Computed values

When La4NiPt3Sn2 in #8 is calculated with r²SCAN, the shortest distance from Sn to its first shell of neighbours is 2.682 Å and the longest distance from Sn to its first shell of neighbours is 2.930 Å. When SnGe5Se12 in C2 is calculated with r²SCAN, the shortest distance from Sn to its first shell of neighbours is 2.552 Å and the longest distance from Sn to its first shell of neighbours is 2.562 Å. When HfSn2Te6 in C2/m is calculated with r2SCAN+D3(BJ), the shortest distance from Sn to its first shell of neighbours is 2.918 Å and the longest distance from Sn to its first shell of neighbours is 3.029 Å. We ran r²SCAN on Sn3SeTe2 in C2/c and found that its shortest distance from Sn to its first shell of neighbours is 3.007 Å and its longest distance from Sn to its first shell of neighbours is 3.253 Å. When Cu2Ni3Sn2 in #12 is calculated with r²SCAN, the shortest distance from Sn to its first shell of neighbours is 2.505 Å and the longest distance from Sn to its first shell of neighbours is 2.598 Å. When Pb3S4Sn in #15 (-0.5% uniaxial strain along [001]) is calculated with HSE06 (remark: doubtful: the cell may not be fully relaxed), the shortest distance from Sn to its first shell of neighbours is 2.890 Å and the longest distance from Sn to its first shell of neighbours is 2.963 Å. When Cd2Hg3SnTe6 in #8 is calculated with r²SCAN, the shortest distance from Sn to its first shell of neighbours is 3.013 Å and the longest distance from Sn to its first shell of neighbours is 3.126 Å. We ran r²SCAN on Ir2SnPb7 in Cm and found that its shortest distance from Sn to its first shell of neighbours is 2.715 Å and its longest distance from Sn to its first shell of neighbours is 2.715 Å.